crystal, space group, system, theory, remark, isotropic part of the nitrogen-14 hyperfine tensor [MHz], ¹⁴N anisotropic hyperfine constant b (A∥ = a + 2b) [MHz], ¹⁴N nuclear quadrupole coupling constant [MHz], spin-up minus spin-down electron count in the atom's Voronoi cell [electrons]
ZrSiO4, I41/amd, "N on O's site next to N on O's site, charge -1, spin 1/2, about C1 symmetry, nucleus: N with 1 Si at 1.71 Å and 2 Zr at 2.16 to 2.26 Å, part of the defect and with the most spin", DD-PBE0 on HSE06 geometries, this charge is never the stable one, 22.1, 35.7, 5.51, 0.788